DFT results

r²SCAN+SOC gives HfCo2Ag (P4/mmm, #123) (with the lattice vectors of HfCo2Cu) a total magnetic moment per atom of 0.22 Bohr magnetons per atom.
HSE06 predicts that MnAl (P4/mmm) (at 10 GPa) has a total magnetic moment per atom of 1.74 Bohr magnetons per atom.
AM05 predicts that Ni3In2Ge (P6/mmm, #191) (with the lattice vectors of Ni3In2Sn) has a total magnetic moment per atom of 0.00 Bohr magnetons per atom.
GGA-PBEsol predicts that iron orthotantalate (FeTaO4) (I-4m2, #119) has a total magnetic moment per atom of 0.00 Bohr magnetons per atom.
BEEF-vdW gives TaVCo6 (Cmmm) (remark: doubtful) a total magnetic moment per atom of 0.60 Bohr magnetons per atom.
r²SCAN predicts that LiSrCuClF5 (P1) has a total magnetic moment per atom of 0.22 Bohr magnetons per atom.
PBEsol+SOC gives Bi3FeO (Pm-3m, #221) (with the lattice vectors of Bi3GaO) a total magnetic moment per atom of 0.58 Bohr magnetons per atom.
MS1 predicts that FePtNi (I4mm, #107) ((110) plane strained biaxially by +2.4%) has a total magnetic moment per atom of 1.35 Bohr magnetons per atom.
mBEEF gives Eu2Cu2SiGe (P-6m2) (on the lattice of Ca2Cu2SiGe) (remark: doubtful: it relaxed to a cell whose proportions differ from the given one's by over 8%) a total magnetic moment per atom of 2.25 Bohr magnetons per atom.
r²SCAN+D3(BJ) gives copper(II) metasilicate (CuSiO3) (Pmma, #51) (under biaxial strain of +1% in the (001) plane, other dimensions fixed) (remark: not the ground state) a total magnetic moment per atom of 0.20 Bohr magnetons per atom.
TASK predicts that Li3RhO4 (Cmmm, #65) has a total magnetic moment per atom of 0.00 Bohr magnetons per atom.
r²SCAN+rVV10 gives Fe2Ga2S5 (P-3m1, #164) (remark: not the ground state) a total magnetic moment per atom of 0.89 Bohr magnetons per atom.
WC gives CoRh2Pt (I-4m2, #119) (with the lattice vectors of RuRh2Pt) a total magnetic moment per atom of 0.62 Bohr magnetons per atom.
rVV10 predicts that V2PtS2Se4 (P3m1) has a total magnetic moment per atom of 0.24 Bohr magnetons per atom.
r²SCAN+rVV10 predicts that AgMnInTe3 (P1, #1) ((100) plane strained biaxially by -1.5%) has a total magnetic moment per atom of 0.00 Bohr magnetons per atom.
r²SCAN+rVV10 gives Sr2LaRu3O9 (P-3m1, #164) a total magnetic moment per atom of 0.34 Bohr magnetons per atom.